When Li<sub>4</sub>PdPt<sub>3</sub> intermetallic in P-6m2, No. 187 is calculated with r2SCAN, from the optical spectrum, the free-carrier plasma energy is 6.81 eV.
When Ti2AuBe2 in P4/mbm is calculated with r²SCAN, the formation energy per atom is -0.38 eV atom⁻¹.
When NiAs-type BiPt is calculated with r²SCAN, the ρ<sub>ph</sub>(300 K) along the most conductive axis is 10.42 uOhm cm, the ratio of the resistivity along the least conductive direction to that along the most conductive is 1.48, the electrical resistivity due to phonon scattering at 77 K, calculated with Ziman's formula and the r2SCAN functional is 2.60 uOhm cm, the temperature coefficient of the phonon-limited resistivity at 300 K in r2SCAN is 0.34 % per K, the τ<sub>Drude</sub> (300 K, r2SCAN) is 8.1 fs and the Drude plasma frequency calculated with r2SCAN is 7.21 eV.
We ran r2SCAN+rVV10 on NaBeN in P4/nmm and found that its calculated density is 2.77 g/cm³, its signed distance to the hull of all other phases (positive above) is 80 meV atom⁻¹ and its cohesive energy E<sub>c</sub> is 3.98 eV atom⁻¹.
When sodium antimonide (NaSb) in P4/mmm, No. 123 is calculated with r²SCAN, the intermediate principal plasma energy normalized to the largest is 1.
When L12 Ir<sub>3</sub>Ti in Pm-3m, No. 221 is calculated with r²SCAN, the calculated density is 18.09 g/cm³, the signed distance to the hull of all other phases (positive above) is -106 meV atom⁻¹ and the N(E<sub>F</sub>) is 0.67 per eV per atom.
We ran r2SCAN+rVV10 on O<sub>7</sub>Si<sub>2</sub>Te in P-1, No. 2 and found that its frequency of the strongest IR mode between 770 and 1250 cm⁻¹ is 912 cm⁻¹, its fraction of the full-spectrum IR intensity in the strongest line between 770 and 1250 cm⁻¹ is 24 %, its integrated intensity of the strongest infrared band in the 770–1250 cm⁻¹ region is 1986 km/mol per formula unit and its ΣI_IR/V (770–1250 cm⁻¹) is 47.86 km/mol per Å³.
We ran r²SCAN on brannerite-type O<sub>6</sub>V<sub>2</sub>Zn in C2/m, No. 12 and found that its clamped-ion dielectric permittivity ε(∞) is 5.31, its frequency of the lowest-lying optical mode is 74 cm⁻¹, its highest zone-centre vibrational frequency including the LO shift is 987 cm⁻¹, its largest principal refractive index is 2.43 and its max. principal BEC of V is 6.49 e.